Q: What does r2SCAN+rVV10 give for 2D NbOI2 (monolayer, NbOI2 prototype) (at +1% biaxial strain, uniform polarization reversal at fixed lattice, at the transition state) (remark: not checked against measurements)?
A: The shortest Nb-O distance (Nb with 6 neighbors) is 1.82 Å, the longest Nb-O distance (Nb with 6 neighbors) is 2.11 Å, the shortest Nb-I distance (Nb with 6 neighbors) is 2.78 Å and the longest Nb-I distance (Nb with 6 neighbors) is 2.91 Å.